Simulation summary

## ordered Sn0.5Si3Ge2.5C in R3m, No. 160, pressurized to 6 GPa
DFT (PBEsol) results
near-Fermi-level density of states (DOS, window half-width ≈ 0.4 eV): 0.099 states/eV per atom